Computed values

a regular Si-Si bond near the interface of SiO2 on relaxed Si0.75Ge0.25(001), 0.5 Å into the Si0.75Ge0.25 from interface 1, at a site bonded to 1 Ge + 1 O + 2 Si, Fermi level at the VBM of Si0.75Ge0.25; HSE06 hybrid DFT (remark: one site in one model; not checked against measurements); ΔEf for charge 0 relative to the neutral site as built 0.00 eV